{"formula": "C", "sg": "Fmmm", "xc": "HSEsol", "computed energy gap between occupied and unoccupied states [eV]": 0.000}
{"formula": "TiSiN2O", "sg": "Cc", "xc": "PBEsol", "shear modulus (VRH average) [GPa]": 44.30, "Hill Young's modulus EH [GPa]": 116.9, "ν_VRH": 0.319, "longitudinal wave speed cL in a polycrystal [km/s]": 7.681, "transverse acoustic velocity vT in polycrystalline form [km/s]": 3.960}
{"formula": "Li", "sg": "Fm-3m", "case": "(001) surface, 15.1 Å film", "xc": "WC", "remark": "doubtful: it includes the strain energy of another functional's geometry", "surface energy per unit area [J/m2]": 0.51}
{"formula": "ordered Hf0.8Zr0.2N", "sg": "R-3m, no. 166", "xc": "LAK", "N(E) within ~0.4 eV of EF [states/eV per atom]": 0.305}
{"formula": "WMoAl10", "sg": "P312", "case": "neutral Al vacancy (site 5 of 5), 36-atom cell", "xc": "PBEsol", "N(E) within ~0.4 eV of EF [states/eV per atom]": 0.285}
{"formula": "GeSSe", "sg": "P3m1, no. 156", "xc": "r2SCAN+D3(BJ)", "V/N [Å3/atom]": 21.3}
{"formula": "NbTiO4", "sg": "I-4m2", "case": "(100) surface, 7.9 Å film", "xc": "revPBE", "remark": "doubtful", "N(E) within ~0.2 eV of EF [states/eV per atom]": 0.271}
{"formula": "Na3Cl2I(10-10) surface", "sg": "P-3m1, no. 164", "case": "thickness t = 11.0 Å", "xc": "PBE", "surface energy per unit area [J/m2]": 0.34}
{"formula": "RuPt(11-20) surface", "sg": "P-6m2, no. 187", "case": "thickness t = 6.8 Å", "xc": "PBEsol", "E_vac − EF [eV]": 5.11}
{"formula": "HfSn3Te6S2", "case": "sheet", "xc": "PBEsol", "N(E) within ~0.4 eV of EF [states/eV per atom]": 0.336}
{"formula": "ReSTe", "sg": "F-43m, no. 216", "xc": "PET-OMAD-S (machine-learned potential)", "ΔHf [eV/atom]": -0.41}
{"formula": "Si2CN4(100) surface", "sg": "Aea2, no. 41", "case": "thickness t = 11.0 Å", "xc": "PBEsol", "electron affinity χ [eV]": 2.90}